[r²SCAN] amorphous 3:1:2 indium-gallium-zinc oxide, 20 O atoms (those within 4 Å of the defect) at an O vacancy holding two H (charge 0; as two H on metals; the missing O was bonded to 2 In, 1 Ga and 1 Zn; nearest metals In at 2.0 Å, In at 2.2 Å, Ga at 2.3 Å, Zn at 2.8 Å and Ga at 3.3 Å) (remark: not checked against measurements; a learned potential made the glass; includes a lasting rearrangement of the glass): initial-state ⟨EB(defect) − EB(no defect)⟩ for the O 1s level of the same atoms = 0.07 eV
[r²SCAN] amorphous ternary oxide containing indium and gallium in a mole ratio of 2 to 1, 13 non-hydroxyl O atoms (those within 4 Å of the defect) at interstitial H (charge -1; as a hydroxyl; nearest metals Ga at 2.5 Å, In at 2.6 Å, In at 2.7 Å, Ga at 2.8 Å and In at 3.5 Å) (remark: not checked against measurements; a learned potential made the glass; it may ionize in a larger cell; metals trap two of the electrons, and in HSE06 such forms are almost never as stable as charge +1; without the cell's charged background, about 0.2 eV higher per unit of positive charge): initial-state ⟨EB(defect) − EB(no defect)⟩ for the O 1s level of the same atoms = -0.13 eV
[r²SCAN] amorphous ternary oxide containing gallium and zinc in a mole ratio of 1 to 5, 12 non-hydroxyl O atoms (those within 4 Å of the defect) at interstitial H (charge -1; as a hydroxyl; nearest metals Zn at 2.4 Å, Zn at 2.5 Å, Zn at 2.5 Å, Zn at 2.8 Å and Zn at 3.1 Å) (remark: not checked against measurements; a learned potential made the glass; it may ionize in a larger cell; metals trap two of the electrons, and in HSE06 such forms are almost never as stable as charge +1; without the cell's charged background, about 0.2 eV higher per unit of positive charge): initial-state ⟨EB(defect) − EB(no defect)⟩ for the O 1s level of the same atoms = -0.06 eV
[r²SCAN] amorphous 5:1:3 indium-gallium-zinc oxide, 13 non-hydroxyl O atoms (those within 4 Å of the defect) at interstitial H (charge +1; as a hydroxyl; nearest metals Zn at 2.4 Å, Zn at 2.5 Å, Zn at 2.5 Å, In at 2.6 Å and In at 2.7 Å) (remark: not checked against measurements; a learned potential made the glass; the structure isn't a minimum in HSE06; includes a lasting rearrangement of the glass; without the cell's charged background, about 0.2 eV higher per unit of positive charge): initial-state ⟨EB(defect) − EB(no defect)⟩ for the O 1s level of the same atoms = -0.02 eV